Calculated properties

Compound; Space group; Case; Theory; Remark; Result
diamond cubic Si; Fd3̄m; Ir at an interstitial site, charge 0, spin 1/2, about Cs symmetry, nucleus: Si with 4 Si at 2.35 to 2.36 Å, 8.12 Å from the atom with the most spin, mean of 2 alike; r²SCAN on HSE06 geometries; -; net spin on the atom (in its Voronoi cell) 0.012 electrons
zinc blende SiC; -; N at an interstitial site, 3C polytype, charge 0, spin 1/2, about C2v symmetry, nucleus: Si with 4 C at 1.79 to 1.90 Å, 1.79 Å from the atom with the most spin, mean of 2 alike; PBEsol on HSE06 geometries; -; net spin on the atom (in its Voronoi cell) 0.014 electrons
low quartz (SiO₂); -; complex formed by Cu at an interstitial site and B on the Si site, charge -1, spin 1/2, about C2 symmetry, nucleus: Cu with 2 O at 2.07 Å and 1 Si at 2.34 Å, part of the defect and with the most spin; DD-PBE0 on HSE06 geometries; this charge is never the stable one; net spin on the atom (in its Voronoi cell) 0.327 electrons
monoclinic HfO₂; -; complex formed by a native O interstitial and H at an interstitial site, charge 0, spin 1/2, about C1 symmetry, nucleus: Hf with 8 O at 2.09 to 2.38 Å, 2.19 Å from the atom with the most spin; HSE06; this charge is never the stable one; "net spin on the atom (in its Voronoi cell) -0.009 electrons; net p spin on the atom (in its PAW sphere) -0.001 electrons; net d spin on the atom (in its PAW sphere) -0.008 electrons"
beta-Si3N4; P63/m; Hf on Si's site, charge -1, spin 1/2, about Cs symmetry, nucleus: Si with 4 N at 1.68 to 1.78 Å, 2.9 Å from the atom with the most spin, mean of 2 alike; r²SCAN on HSE06 geometries; -; net spin on the atom (in its Voronoi cell) 0.108 electrons